DFT results

Task: estimate the DFT-r2SCAN result for MnNiZn6 [I4/mmm] (P = 3 GPa).
Answer: reflectivity at 589 nm 54.37 %, n(589 nm) 2.461, imaginary refractive index (589 nm) 3.097, n(193 nm) 0.935 and imaginary refractive index (193 nm) 2.208

Task: estimate the DFT-PBEsol result for CaCdCu4O6 [Pmm2] (-0.5% biaxial strain parallel to (001)).
Answer: reflectivity at 589 nm 25.01 %, n(589 nm) 1.897, imaginary refractive index (589 nm) 1.314, n(193 nm) 1.747 and imaginary refractive index (193 nm) 1.089

Task: estimate the DFT (LDA) result for Nb3MoC2N2 [P3m1].
Answer: reflectivity at 589 nm 49.20 %, n(589 nm) 4.304, imaginary refractive index (589 nm) 2.399, n(193 nm) 2.136 and imaginary refractive index (193 nm) 2.471

Task: estimate the DFT-PBEsol result for Sc2Cu2In [P4/mbm].
Answer: reflectivity at 589 nm 54.08 %, n(589 nm) 3.045, imaginary refractive index (589 nm) 3.188, n(193 nm) 1.419 and imaginary refractive index (193 nm) 2.061

Task: estimate the DFT-PBEsol result for AuCuPdSn [Ama2].
Answer: reflectivity at 589 nm 54.62 %, n(589 nm) 2.482, imaginary refractive index (589 nm) 3.123 and imaginary refractive index (193 nm) 1.966

Task: estimate the DFT-r2SCAN result for V3GaC [Cmcm] (P = 1.5 GPa).
Answer: reflectivity at 589 nm 52.50 %, n(589 nm) 3.418, imaginary refractive index (589 nm) 3.044, n(193 nm) 1.944 and imaginary refractive index (193 nm) 2.336

Task: estimate the DFT-r2SCAN result for Cd2Sn2STe3 [P4mm].
Answer: reflectivity at 589 nm 46.79 %, n(193 nm) 1.187 and imaginary refractive index (193 nm) 1.949

Q: What does DFT-PBEsol give for PbGe2SSe2 [Imm2] (P = 4 GPa)?
A: The reflectivity at 589 nm is 63.90 %, the n(589 nm) is 5.653, the imaginary refractive index (589 nm) is 4.286, the n(193 nm) is 1.127 and the imaginary refractive index (193 nm) is 1.745.

Q: What does TASK give for RbKAg2Cl6 [P-1] (P = 8 GPa)?
A: The reflectivity at 589 nm is 10.86 %, the n(589 nm) is 0.997, the imaginary refractive index (589 nm) is 0.697, the n(193 nm) is 1.800 and the imaginary refractive index (193 nm) is 0.032.

Task: estimate the N12 result for Ta2TiWCo8 [P-4m2] (P = 4 GPa).
Answer: reflectivity at 589 nm 60.22 %, n(589 nm) 3.028, imaginary refractive index (589 nm) 3.772, n(193 nm) 0.915 and imaginary refractive index (193 nm) 2.469

Q: What does HSE06+BSE give for FrRbK2Cl4 [P2/m]?
A: The reflectivity at 589 nm is 6.890 % and the n(589 nm) is 1.712.

Q: What does HSE06+D3(BJ) give for ScBiSb2S3Te3 [Pm]?
A: The reflectivity at 589 nm is 50.41 %, the n(589 nm) is 5.341, the imaginary refractive index (589 nm) is 1.695, the n(193 nm) is 1.021 and the imaginary refractive index (193 nm) is 1.812.

Q: What does DFT-PBEsol give for ZrIr [Pmma] (remark: doubtful: two programs disagree under PBEsol)?
A: The reflectivity at 589 nm is 57.08 %, the n(589 nm) is 3.067 and the imaginary refractive index (589 nm) is 3.470.

Task: estimate the DFT-PBEsol result for strontium superoxide [C2/c] (sheared by +2.4% between the [100] and [010] axes).
Answer: reflectivity at 589 nm 81.38 %, n(589 nm) 0.060, imaginary refractive index (589 nm) 0.411, n(193 nm) 1.690 and imaginary refractive index (193 nm) 0.361

Task: estimate the DFT-PBEsol result for BaRhCoSn2 [P4/nmm].
Answer: reflectivity at 589 nm 53.10 %, n(589 nm) 2.482, imaginary refractive index (589 nm) 3.008, n(193 nm) 1.539 and imaginary refractive index (193 nm) 1.929

Q: What does rev-vdW-DF2 give for SnMoSe4 [Cm] (P = 2 GPa)?
A: The reflectivity at 589 nm is 44.72 %, the n(589 nm) is 2.866, the imaginary refractive index (589 nm) is 2.407, the n(193 nm) is 1.176 and the imaginary refractive index (193 nm) is 2.239.